DFT results

We ran harmonic transition-state theory on r²SCAN+rVV10//rev-vdW-DF2 on *SiHF2 → *SiHF + *F on NiSi2(111) (Si-terminated) (remark: the same calculation in rev-vdW-DF2 missed its lab check on barriers) and found that its log10 of the rate constant of the forward reaction in s⁻¹ at 200 °C is 1.7, its log10 of the rate constant of the forward reaction in s⁻¹ at 300 °C is 3.5, its log10 of the rate constant of the forward reaction in s⁻¹ at 400 °C is 4.8 and its 300 °C reverse rate constant per site at unit coverages, log10(k/s⁻¹) is 5.1.